| formula | space group | case | theory | calculated band gap [eV] | experimental value |
|---|---|---|---|---|---|
| ordered InAs0.25P0.25Sb0.5 | I-4 | uniaxial [001] strain of +2%, laterally clamped | DFT-PBEsol | 0.00 | - |
| silicon diselenide | I-42d | +2.4% (001) biaxial strain | HSE03 | 3.26 | unstrained SiSe2 (phase not stated): band gap = 2.4 eV |